DFT results

compound, space group, system, method, remark, result
single Ag adatom on 1 ML pseudomorphic Ag/Ru(0001), -, -, r2SCAN+rVV10, this method missed its lab check on metal adatoms; the added element's arrangement is assumed, adsorption energy relative to the free atom (negative = bound) -2.473 eV
non-crystalline HfO2 with 6.7 surface OH groups per square nanometer, -, "reaction O-H* + MoO2Br2 → O-MoO2Br* + HBr, supercell area of 1.19 nm²", r2SCAN+rVV10, this method missed its lab check on barriers; one patch of a glass that a learned potential made, activation barrier relative to the adsorbed state 0.88 eV; ΔETS (vs. separated reactants) -1.13 eV
α-cristobalite SiO2(101) slab with single (Q3) silanols at a coverage of 4.9 nm⁻², -, "Mo atom (in CH3Cl3MoO; bonded to O and 3 Cl, and to 2 O of the surface) of the adsorbed product of the step O-MoCl4* + MeOH → O-MoCl3(OMe)* + HCl (earlier: MoCl5 binds at O-H and loses Cl as HCl), coverage 0.61 × 10¹⁴ cm⁻²", r2SCAN ΔSCF on r2SCAN+rVV10 geometries, "its lab check passed, but had no case like this; its calibration, in a metal, may not carry over; the product may have lower forms; about the mean of a spin-split line; functionals disagree widely; less sure for a transition metal in a compound", "EB(Mo 3d5/2) (adsorbate-free surface E_vac = 0, calibrated to one experimental line) 238.18 eV"
clean amorphous InGaZnO4 surface, -, "Cl atom (bonded to Ga of the surface) of reacted SiCl4 (split into Cl3Si (on O and Zn) and Cl (on Ga)), coverage 0.86 × 10¹⁴ cm⁻²", PBEsol ΔSCF on r2SCAN+rVV10 geometries, "not checked against measurements; one small patch, and a learned potential made the glass; other products may be lower", Cl 2p3/2 core-level shift (CLS) from the line of Cl bound to Si in gas-phase SiCl4 -2.08 eV
corundum-type gallia, -, Pt replacing Ga (Pt(Ga)), HSE06, "spin-orbit coupling matters here, and is left out; less sure for a partly filled d or f shell; a lower state may be missing; the host's gap may be too narrow", (+2/+1) double donor level above the valence band 0.44 eV; (+2/+1) double donor level below the conduction band 4.19 eV; (+1/0) donor level above the valence band 3.85 eV; (+1/0) donor level below the conduction band 0.79 eV; (0/−1) acceptor level above the valence band 4.52 eV; (0/−1) acceptor level below the conduction band 0.12 eV
"AlN(0001), with NH2 on three in four of the top Al atoms and NH3 on the rest", -, "reaction N-H* + HfCl4 → N-HfCl3* + HCl, 1.00 nm² cell, gas at 10 Pa", transition-state theory on optB88-vdW//r2SCAN+rVV10, r2SCAN+rVV10 missed its lab check on sticking probabilities; the polar slab has an unscreened field, "log₁₀ of the net reaction rate per surface site (s⁻¹) at 150 °C, side reactions ignored 3.3; log₁₀ of the net reaction rate per surface site (s⁻¹) at 250 °C, side reactions ignored 3.8; log₁₀ of the net reaction rate per surface site (s⁻¹) at 350 °C, side reactions ignored 3.1; log₁₀ of the net reaction rate per surface site (s⁻¹) at 450 °C, side reactions ignored 2.5"
wurtzite GaN with 16.7% Sc on the cation sublattice, -, "(0001) layer biaxially strained by -1%, one Ga40Sc8N48 quasirandom cell, no configurational averaging", HSE06 on r2SCAN+rVV10 geometries, this method missed its lab check, calculated band gap Eg (counting any defect levels) 3.70 eV
nitrogen–silicon neutral-atom pair in isolation, -, "lowest-lying state found, classical elastic scattering, repulsive part of the interaction, vs. relative kinetic energy", scalar-relativistic LDA, not checked against measurements, transport cross section at 100 eV 1.93 Å²; transport cross section at 300 eV 0.968 Å²; transport cross section at 1000 eV 0.408 Å²
gas-phase reaction Y(OEt)3 → YH(OEt)2 + MeCHO, -, -, PBE0-D3(BJ), not checked against measurements, "reaction enthalpy ΔHr at T = 298 K 246.0 kJ mol⁻¹; ΔS(298 K, 1 bar) for the reaction 169 J/(mol K)"
gas-phase reaction SiMe3(iBu) → SiMe3 + iBu, -, -, r2SCAN-D4//PBE0-D3(BJ), -, DH_298 (bond dissociation enthalpy) 335.8 kJ mol⁻¹
reaction SiH3OCH(CH2N(CH3)2)(CH3)* → dmap* + SiH3* on Ni/Si-terminated NiSi(010) (axes b < a < c), -, dmap: 1-dimethylamino-2-propoxide, RPBE//rev-vdW-DF2, "the saddle has no imaginary mode on a rigid slab; the barrier may be too low, as DFT didn't follow the whole path; it probably has a faster way to split", apparent activation energy relative to the gas-phase reactant 0.31 eV
β-ZrF4(100), -, "reaction ZrI* + F* + SiI4(g) → ZrI2* + SiFI3(g) at a top Zr atom (originally bonded to 6 F), 1.54 nm² cell", HSE06-D3(BJ)//r2SCAN+rVV10, not checked against measurements, energy change on ligand uptake -0.13 eV
gaseous VBr, -, name: vanadium monobromide, PBE0-D3(BJ)//ωB97X-D3(BJ), not checked against measurements, adiabatic ionization potential 7.44 eV; VEA 0.96 eV
C (carbon), Fd-3m, fully relaxed (111)[1-10] shear deformation, r²SCAN, -, bond length d of the most stretched C–C pair at a shear strain of 30.6% 1.716 Å
a-InGaO (In:Ga = 2:1), -, hydroxyl's O at interstitial H (charge -1; with two electrons trapped on metals), HSE06 on r2SCAN geometries, such values missed their lab check; a learned potential made the glass; some sites may ionize in a larger cell; some sites aren't minima in HSE06; some sites include a lasting rearrangement of the glass; most sites are probably less stable than at charge +1, ¹⁷O C_Q magnitude (mean of 8 sites) 4.94 MHz; smallest absolute ¹⁷O quadrupole coupling constant C_Q among 8 sites 3.59 MHz; largest absolute ¹⁷O quadrupole coupling constant C_Q among 8 sites 6.79 MHz; 1σ width of the distribution of oxygen-17 quadrupolar coupling (C_Q) magnitudes over 8 sites 1.26 MHz
TiAl (titanium aluminide), P4/mmm, "randomly placed Ti atoms on Al sites, Al-site fraction 12%, overall site fraction 5.9/100, no phonons, direction-averaged", LDA + Kubo-Greenwood on PBEsol geometries, not checked against measurements, ρ_res 86.9 μΩ cm; ratio of residual resistivity ρ0 to defect content 15 μΩ cm per % of sites
an isolated pair of neutral Ar and Sc atoms, -, "lowest electronic state found, relative to the separate atoms", scalar-relativistic r2SCAN, not checked against measurements, two-body interaction energy at 1.1 Å separation 61.54 eV; two-body interaction energy at 1.2 Å separation 43.07 eV; two-body interaction energy at 1.3 Å separation 30.21 eV; two-body interaction energy at 1.4 Å separation 21.21 eV; two-body interaction energy at 1.5 Å separation 14.81 eV; two-body interaction energy at 1.6 Å separation 10.25 eV
gaseous TaH, -, name: tantalum monohydride, binary-encounter-Bethe (BEB) theory on Hartree-Fock orbitals with an ωB97M-V threshold, not checked against measurements; its ionization threshold is unsure; Hartree-Fock's electronic state may differ from DFT's; a ground state's spin is unsure, Maxwell-averaged electron ionisation rate coefficient ⟨σv⟩ at Te = 2 eV 1e-15 m³/s; Maxwell-averaged electron ionisation rate coefficient ⟨σv⟩ at Te = 3 eV 5.1e-15 m³/s; Maxwell-averaged electron ionisation rate coefficient ⟨σv⟩ at Te = 5 eV 2.1e-14 m³/s; Maxwell-averaged electron ionisation rate coefficient ⟨σv⟩ at Te = 10 eV 7.4e-14 m³/s
the aqueous cleavage of the Sn-O bond of Sn(CH3)(OH)2-OSn(OH)2CH3 (a cluster model of a tin-oxo resist) by NH3, -, "3 further explicit waters, etchant at 1 mol/L, a path on which the metal first binds the new group", ωB97M-V/SMD//B3LYP-D4, "this method missed its lab check; includes the metal's uptake of water; the metal may hold too few waters; forms with a further bridge, which can be much lower, were left out", free energy of the product complex with respect to the isolated reactants at 25 °C -7.0 kJ mol⁻¹
"amorphous Si2N2O surface terminated with 1.7 NH2, 3.4 OH and 3.4 NH groups per nm²", -, "reaction Ru(tmm)(CO)3 → Ru(tmm)(CO)2* + CO (Ru(tmm)(CO)3 = tricarbonyl(trimethylenemethane)ruthenium) at a full inhibitor layer of (dimethylamino)trimethylsilane (bound by SiMe3(NMe2) + H* → SiC3H9* + C2H7N; 2.5 per nm²), less one molecule per cell,, supercell area of 1.18 nm²", r2SCAN+rVV10, one patch of a glass that a learned potential made; the slab has a lower form, q_Bader of the reacting N atom at the transition state -1.58 e; q_Bader of the reacting Ru atom at the transition state 0.83 e; q_Bader of the reacting C atom at the transition state 1.16 e
gas-phase dissociative ionization e⁻ + Mg(EtCp) → Mg + EtCp⁺ + 2 e⁻, -, -, CCSD(T)//ωB97X-D3(BJ), not checked against measurements; a ground state's spin is unsure, reaction threshold energy from thermochemistry at 0 K 9.92 eV
Al3Sc (scandium trialuminide), Pm-3m, Ag replacing Al (Ag(Al)), PBEsol, not checked against measurements, "formation energy relative to the most stable Ag site in the extreme Al-rich limit, where a native defect has zero formation energy 0.00 eV; formation energy relative to the most stable Ag site in the extreme Sc-rich limit, where a native defect has zero formation energy 0.00 eV; formation energy relative to the most stable Ag site, at the midpoint of the chemical potential range 0.00 eV"
zinc-blende AlAs, F-43m, "Fe on Al's site, charge -1, 4 unpaired electrons", r²SCAN, -, minimum principal value of the onsite force-constant tensor Φii of the iron atom 8.0 eV/Å²; on-site IFC of Fe (intermediate axis) 8.0 eV/Å²; on-site force constant of Fe along the stiffest direction 8.2 eV/Å²
amorphous In-Ga-Zn oxide (In:Ga:Zn = 3:1:1), -, "O atom (bonded to 2 In and 1 Ga; 2.76 Å from the defect) at an O vacancy holding two H (charge 0; as two H on metals; the missing O was bonded to 3 In and 1 Ga; nearest metals Ga at 1.8 Å, In at 2.3 Å, In at 2.7 Å, In at 2.7 Å and In at 3.4 Å)", LAK on r2SCAN geometries, such values missed their lab check; a learned potential made the glass, nuclear quadrupole coupling constant C_Q of ¹⁷O 6.19 MHz